Computed values

With r2SCAN, we obtain for Cs1 Nb4 S4 Ta26 (space group I4/mmm) a volume of 19.2 Å³ per atom. With RPBE, we obtain for the (110) surface of LiTb2Ni2 (space group P4/mbm) an adsorption energy of N by RPBE of -1.11 eV. With r2SCAN, we obtain for the Zr<sub>2</sub>TiMoSi<sub>2</sub>(112) surface (space group #115) a surface energy of 2.36 J/m². With HSE06, we obtain for CaMgSnS<sub>4</sub> (space group #62) a calculated band gap of 3.39 eV. With r2SCAN, we obtain for LaCoN (space group #131) a largest atomic moment of 1.41 μB, a magnetisation of 0.00 T, a size of the spin polarisation at Fermi level of 0.00 % and a lead of parallel spins over the best other order of -8 meV per magnetic atom. Calculations on samarium triiodide (SmI<sub>3</sub>) (space group #63) with r2SCAN+rVV10 (remark: 4f moments left out) yield a net moment of 0.00 μB per atom. Calculations on platinum digermanide (PtGe<sub>2</sub>) (space group #58) with r2SCAN yield a net moment of 0.00 μB per atom. With HSE06, we obtain for InAlO<sub>3</sub> (space group #62) a complexity factor of the electrons in HSE06 of 1, an electron mass in HSE06, in the lightest direction of 0.31 mₑ, an electron mass in HSE06, in the heaviest direction of 0.39 mₑ, a least vertical distance from the electrons' band to the next, near its edge, in HSE06 of 0.81 eV, an assured complexity factor of the electrons in HSE06 of 1 and an assured density-of-states mass of the electrons in HSE06 of 0.34 mₑ. With r2SCAN, we obtain for Fe9Co17Al6 (space group Fm-3m) a bulk modulus of 203 GPa. With r2SCAN, we obtain for TaMnAl<sub>6</sub> (space group #123) a largest atomic moment of 2.42 μB, a magnetisation of 0.18 T, a size of the spin polarisation at Fermi level of 52 % and a lead of parallel spins over the best other order of 14 meV per magnetic atom. Calculations on Ba<sub>7</sub>Ru<sub>4</sub>O<sub>15</sub>Cl<sub>2</sub> (space group #166) with r2SCAN (remark: the magnetic order is undecided) yield a net moment of 0.07 μB per atom. Calculations on PbCu<sub>12</sub>Be<sub>5</sub>Ge<sub>6</sub>Se<sub>24</sub> (space group #5) with HSE06 yield a net moment of 0.00 μB per atom.